First-principles data

r2SCAN predicts that a (0001) slab of corundum-type titanium(III) oxide (#167) (7.0 Å thick film) has an electron affinity of 3.34 eV.

PBE predicts that a film with its surfaces parallel to the (110) planes of GaP (gallium phosphide) (approx. thickness 12 Å, As instead of the outermost P) has an electron affinity of 3.96 eV.

PBEsol gives the (110) surface of zinc-blende GaN (F-43m) (7.9 Å film) an electron affinity of 4.26 eV. In the lab, GaN (P63mc) shows an electron affinity of 4.1 eV (n-type).

PW91 predicts that a (001) slab of tetragonal gamma-lithium aluminate (9.4 Å thick film) has an electron affinity of 2.59 eV.

HSE06 predicts that a sheet of BiSbSe3 (R3m) (1 layer) (remark: doubtful) has an electron affinity of 4.88 eV.

PBE gives a sheet of GeBi2Te4 (under +3% of biaxial strain in its plane) (remark: doubtful) an electron affinity of 4.71 eV.

vdW-DF-cx gives a (100) slab of tetragonal MgPbO2 (#129) (8.0 Å thick film) an electron affinity of 4.11 eV.

rev-vdW-DF2 gives a 2D form of β-gallium selenide (#194) (thickness of 3 layers) an electron affinity of 4.34 eV. As measured, GaSe (phase not stated) has an electron affinity of 3.35 eV.

PBE+D3(BJ) gives a 2D form of orthorhombic GeAsSe (#52) (thickness of 2 layers) an electron affinity of 3.93 eV.

HSE06@PBE predicts that a (11-20) slab of rhombohedral GaAlO3 (#161) (7.3 Å thick film) has an electron affinity of 4.42 eV.

PBE gives the (110) surface of Pb2SSe (P4/mmm) (12.0 Å film) an electron affinity of 3.39 eV.

PW91 predicts that a (010) slab of monoclinic CoP2 (cobalt diphosphide) (#14) (5.5 Å thick film) has an electron affinity of 4.83 eV.